{"compound": "amorphous SiO2 with 4.1 OH per nm²", "system": "band of the O-H stretch of hydrogen-bonded OH bonded to Si (the 2nd highest in wavenumber of 3 such; one mode per cell) at the reacting site after the step O-H* + SiMe3(OEt) → O-SiMe2(OEt)* + CH4, 1.5 nm² cell", "method": "rev-vdW-DF2", "remark": "one small patch, and a learned potential made the glass; the product may have lower forms", "mean internuclear distance r of the bonds taking part in the stretch [Å]": 0.995}
{"compound": "TiAl3", "space_group": "I4/mmm", "system": "O(i)–v(Al) complex, vacancy on the 4d Al site, in a hole beside the vacant site, D022 structure", "method": "DFT-PBEsol", "remark": "not checked against measurements", "E_f − E_f,min for O sites, Al-rich limit bounded by zero native defect formation energy [eV]": 2.14, "E_f − E_f,min for O sites, Ti-rich limit bounded by zero native defect formation energy [eV]": 1.16, "formation energy relative to the most stable O site, at the midpoint of the chemical potential range [eV]": 1.48}
{"compound": "SiC", "space_group": "P63mc", "system": "recoiling C atom, 4H polytype, on one of the polytype's inequivalent sites, bonded to 4 Si, 192-atom cell at 0 K, kicked along [-1 0.52 0.48 0.73], 45° from pointing at a bonded neighbour, on a line that passes 0.9 Å from the Si atom 4.3 Å ahead, one trajectory after a recoil of 27.1 eV", "method": "r2SCAN molecular dynamics", "recoil atom kinetic energy after 269.86 fs [eV]": 0.32, "recoil atom kinetic energy after 407.57 fs [eV]": 0.08}
{"compound": "aqueous Si-O scission with HF as the etching species (Si(OH)F2-OSiH3 cluster for SiO2)", "system": "1 further explicit water, etchant at 1 mol/L, associative path", "method": "r2SCAN-D4/SMD//B3LYP-D4", "remark": "this method missed its lab check; the change with temperature is unreliable", "decadic logarithm of the Eyring–Polanyi rate per bond in s⁻¹ at 80 °C with etchant at 1 mol dm⁻³": 5.3}
{"compound": "initially bare Rh(100), after adsorbing 13.9 Cl per nm²", "system": "1.15 nm² cell", "method": "r2SCAN+rVV10", "remark": "a rebuilt layer, which a real surface needn't reach; its electronic state is in doubt; r2SCAN+rVV10's magnetism here may be an artefact", "number of broken back bonds per cell": 16}
{"compound": "a-In-Ga-O (cation ratio In:Ga = 1:1)", "system": "O atom (bonded to 2 In and 1 Ga; 3.89 Å from the defect) at an O vacancy (charge +2; the missing O was bonded to 1 In and 2 Ga; nearest metals Ga at 1.9 Å, Ga at 2.1 Å, In at 2.4 Å, In at 3.4 Å and In at 3.6 Å)", "method": "DFT (r2SCAN)", "remark": "not checked against measurements; a learned potential made the glass; without the cell's charged background, about 0.2 eV higher per unit of positive charge; with the core hole its sign may differ", "O 1s BE shift (initial state only) vs. mean O BE of the defect-free film [eV]": 0.07, "change in the atom's initial-state O 1s binding energy on introducing the defect [eV]": 0.06}
{"compound": "WC", "space_group": "P-6m2", "system": "Pd on C's site, rich limits set by the pure elements or spontaneous vacancies, ignoring other compounds", "method": "optB86b-vdW on r2SCAN geometries", "remark": "not checked against measurements", "dissolution energy of Pd from bulk Pd (W-rich) [eV]": 7.33, "dissolution energy of Pd from bulk Pd (C-rich) [eV]": 7.82}
{"compound": "AB-type thermal ALD of TiAl (A = Ti(CH3)Cl3, B = Al(CH3)3) on the Al-terminated γ-TiAl(110) surface", "system": "doses: 10 Pa for 2 s then 100 Pa for 10 s, with 5 s purges", "method": "a mean-field microkinetic model on RPBE//rev-vdW-DF2 (worse than guessing on published processes)", "remark": "this model missed its lab check; growth from the precursor alone may be false; the model has no sink for the precursor's carbon, so any that stays limits growth; saturation is unsure, as dense layers rebuild the surface; no growth of TiAl, with solid TiC favoured; that may be false, as this functional puts deposition too far uphill; the precursor alone deposits more if its residues can form a compound; not yet steady", "net number of Ti atoms deposited per unit area per cycle at 200 °C [atoms/nm²]": 0.0050}
{"compound": "H3PO4-facilitated splitting of the Si–N linkage of SiF3-NHSi(OH)3 (a molecular model of silicon nitride) by water in aqueous media", "system": "3 further explicit waters, etchant at 1 mol/L, an alternative to the lowest path found, associative path", "method": "r2SCAN-D4/SMD//B3LYP-D4", "remark": "this method missed its lab check; ωB97M-V's Si-N barriers are far below those from measured etch rates", "effective activation Gibbs energy at 25 °C (maximum rise above the lowest preceding minimum, reactants included) [kJ mol⁻¹]": 54.5}
{"compound": "zinc-blende GaP", "system": "Au(i) defect", "method": "r2SCAN with HSE06 band edges", "remark": "a lower state may be missing; a charge may not be stable", "zero-phonon line for hole capture in charge state 0 [eV]": 1.47, "dFC (hole capture, initial charge state 0) [eV]": 0.79, "mean phonon energy of the q → q + 1 hole-capture transition with q = 0 [meV]": 15, "lower-bound Huang-Rhys factor for capture of a hole by the defect with charge 0": 52.1, "classical barrier for nonradiative hole capture in charge state 0 [eV]": 0.15, "PL FWHM (300 K, hole capture, initial charge 0) [eV]": 0.48}
{"compound": "monoclinic HfO2", "system": "Ti(Hf)–O(i) complex, charge +1, spin 1/2, about C1 symmetry, nucleus: O with 3 Hf at 2.04 to 2.13 Å and 1 O at 2.33 Å, 2.33 Å from the atom with the most spin", "method": "hybrid DFT (HSE06)", "oxygen-17 hyperfine interaction tensor eigenvalue closest to zero [MHz]": -6.17, "oxygen-17 hyperfine interaction tensor eigenvalue with the middle absolute value [MHz]": -6.56, "¹⁷O A-tensor eigenvalue of largest magnitude [MHz]": -50.1, "core contribution to the ¹⁷O Fermi contact term [MHz]": 12.2}
{"compound": "Ge4SeS3", "space_group": "P-1", "system": "Bi(Se) defect, an ordered alloy", "method": "DD-RSH-CAM", "remark": "spin-orbit coupling matters here, and is left out; a charge may not be stable; this method missed its lab check", "charge-state transition level (+1/0) referenced to the VBM [eV]": 0.38, "donor ionization energy (+1/0) [eV]": 1.20, "acceptor ionization energy (0/−1) [eV]": 0.56, "charge-state transition level (0/−1) under the CBM [eV]": 1.01}
{"compound": "the reaction Al(CH3CH(CH2)CH3)2(CH3)* → Al(CH3CH(CH2)CH3)2* + CH3* on Al-terminated D023-ZrAl3(110)", "method": "r2SCAN+rVV10//rev-vdW-DF2", "remark": "this method puts whole depositions too far uphill", "reaction energy at infinite separation of the adsorbed species [eV]": 0.01}
{"compound": "missing Ge atom close to the SiO2/Ge(001) heterointerface", "system": "2.0 Å into the Ge from interface 1, at a site bonded to 4 Ge", "method": "HISS", "remark": "one site in one model; not converged with the cell's size; the same calculation in HSE06 missed its lab check", "effective U for charge state -1 [eV]": 0.07, "effective U for charge state -2 [eV]": 0.86, "effective U for charge state -3 [eV]": 0.31}
{"compound": "cubic BAs", "system": "Si(As)–v(B) complex, charge -2, atom: B with 1 Si at 2.02 Å and 3 As at 2.07 to 2.10 Å, 2.0 Å from the defect", "method": "HSE06 ΔSCF on r2SCAN geometries", "remark": "such values missed their lab check, which had only other elements; one k-point can split like atoms by about 0.3 eV", "B 1s binding energy shift with respect to the pristine bulk [eV]": -1.19}
{"compound": "gas-phase dissociative ionization e⁻ + Mg(SMe)2 → Mg(SMe) + SMe⁺ (rearranged) + 2 e⁻", "method": "CCSD(T)//ωB97X-D3(BJ)", "remark": "not checked against measurements", "0 K thermochemical threshold energy [eV]": 11.11}
{"compound": "baddeleyite (ZrO2)", "system": "N(i) defect, net spin 0 μB at charge -1 and 1 μB at charge -2", "method": "HISS", "remark": "a lower electronic state was found; one charge is never the lowest (negative U); one vibration describes it poorly; the host also self-traps holes; such values missed their lab check", "PL FWHM (0 K, hole capture, initial charge -2) [eV]": 0.50}
{"compound": "sinoite (Si2N2O)", "system": "B(Si)–O(N) complex, in its lowest form at each charge", "method": "hybrid DFT (HSE06)", "remark": "not checked against measurements", "charge-state transition level (+1/0) referenced to the VBM [eV]": 0.02, "shift per unit pressure of the (+1/0) defect level measured from the valence band edge, ET − EV [meV/GPa]": 7, "d[EC − ε(+1/0)]/dP [meV/GPa]": 51}
{"compound": "H-free amorphous silicon oxycarbide (9% C) with one extra Rh atom", "system": "Fermi level at mid-gap", "method": "r2SCAN+rVV10 on r2SCAN geometries", "remark": "not checked against measurements; the glass is a bond-switching model", "most stable charge state [e]": 0.00}
{"compound": "subsurface interstitial P under the Ir(100) surface", "system": "1.7 P atoms/nm², most stable site up to 2.15 Å deep", "method": "BEEF-vdW on rescaled rev-vdW-DF2 geometries", "remark": "the same calculation in rev-vdW-DF2 missed its lab check on pure metals; the real surface reconstructs, unlike this one; a host atom moved far off its site; reference state: not fully relaxed", "energy relative to the P adatom [eV]": 2.83}
{"compound": "2H-AlN", "system": "Al(N) defect, net spin 2 μB at charge 0 and 1 μB at charge -1", "method": "HISS + one-dimensional multiphonon theory with HSE06 coupling", "remark": "from an extrapolated curve; depends on where the coupling is taken; such values missed their lab check badly, and real capture can be far faster", "electron-capture cross section of the 0 charge state at room temperature, direct multiphonon process [cm²]": 1.5e-21}
{"compound": "amorphous SiO2 capped with amorphous Al2O3", "system": "O atom (bonded to 3 Al at 1.79 to 1.90 Å; 3.4 Å from the defect's centre; 3.8 Å into the amorphous Al2O3 from the other interface) at an O vacancy (charge +2; 4.4 Å into the amorphous Al2O3 from the interface) in a stack", "method": "PBEsol ΔSCF on HSE06 geometries", "remark": "atoms' shifts narrowly missed their lab check; one small model of the interface; includes a wider rearrangement of the stack", "O 1s BE shift vs. the same atom without the defect [eV]": 1.04, "initial-state contribution to the O 1s core-level shift relative to the same atom without the defect [eV]": 0.97, "O 1s chemical shift due to final-state effects, relative to the same atom in the defect-free system [eV]": 0.07}
{"compound": "a-In-Ga-O (cation ratio In:Ga = 1:2)", "system": "12 O atoms (those within 4 Å of the defect) at an O vacancy (charge +2; the missing O was bonded to 1 In and 2 Ga; nearest metals Ga at 2.1 Å, Ga at 2.4 Å, Ga at 2.8 Å, In at 3.2 Å and Ga at 3.4 Å)", "method": "DFT (r2SCAN)", "remark": "not checked against measurements; a learned potential made the glass; includes a lasting rearrangement of the glass; without the cell's charged background, about 0.2 eV higher per unit of positive charge", "mean O 1s ΔBE (initial state, same atoms, defective minus defect-free) [eV]": 0.09}
{"compound": "bare Ru(0001) surface", "system": "band of the symmetric C-H stretch of CH2 bonded to C and Ru (one mode per cell) at the reacting site after the step Pt(MeCp)Me3 → C9H15Pt* + H* (Pt(MeCp)Me3 dissociates at a C-H bond of the ring's methyl), 1.0 nm² cell", "method": "DFT-PBEsol", "remark": "not checked against measurements; the product may have lower forms", "IR intensity per cell from the dynamic dipole normal to the surface [km/mol]": 0.7}